Calculated properties

Calculations on the ionizing collision of an electron with a free TiCl<sub>4</sub>(NH<sub>3</sub>) molecule producing TiCl<sub>3</sub>(NH<sub>3</sub>) + Cl⁺ + 2e with CCSD(T)//ωB97X-D3(BJ) (remark: not checked against measurements; some of this molecule's thresholds have a large triples correction) yield a thermochemical threshold energy at 0 K of 16.22 eV.

Calculations on the gas-phase dissociative ionization e⁻ + Mg(EtCp)F → MgF + EtCp⁺ + 2 e⁻ with PBE0-D3(BJ)//ωB97X-D3(BJ) (remark: not checked against measurements; a ground state's spin is unsure) yield a thermochemical threshold energy at 0 K of 11.15 eV.

With PBE0-D3(BJ)//ωB97X-D3(BJ), we obtain for the gas-phase dissociative electron attachment e⁻ + W(O)Et4 → W(O)Et3⁻ + C2H5 (remark: not checked against measurements) a thermochemical threshold energy at 0 K of 0.92 eV.

With r2SCAN-D4//ωB97X-D3(BJ), we obtain for the gas-phase dissociative electron attachment e⁻ + YPhCl2 → YCl2⁻ + Ph (remark: not checked against measurements) a thermochemical threshold energy at 0 K of 2.07 eV.

With B2GP-PLYP-D3(BJ)//ωB97X-D3(BJ), we obtain for the gas-phase ion-pair formation e⁻ + As(NH2)(NHtBu)2 → As(NHtBu)2⁺ + NH2⁻ + e⁻ (remark: not checked against measurements) a thermochemical threshold energy at 0 K of 7.72 eV.

Calculations on the gas-phase dissociative ionization e⁻ + Zr(SiH3)(NMe2)3 → Zr(SiH3)(NMe2)2 + NMe2⁺ (rearranged) + 2 e⁻ with B2GP-PLYP-D3(BJ)//ωB97X-D3(BJ) (remark: not checked against measurements) yield a thermochemical threshold energy at 0 K of 9.90 eV.

Calculations on the gas-phase dissociative ionization e⁻ + BMe2(NC4H8) → BMe(NC4H8)⁺ + CH3 + 2 e⁻ (ligand: pyrrolidino) with r2SCAN-D4//ωB97X-D3(BJ) (remark: not checked against measurements) yield a thermochemical threshold energy at 0 K of 9.64 eV.

With ωB97M-V//ωB97X-D3(BJ), we obtain for the free-molecule process CoCl<sub>2</sub>(thf) + e⁻ → CoCl(thf)⁺ + Cl⁻ + e⁻ (thf: tetrahydrofuran) (remark: not checked against measurements) a thermochemical threshold energy at 0 K of 7.19 eV.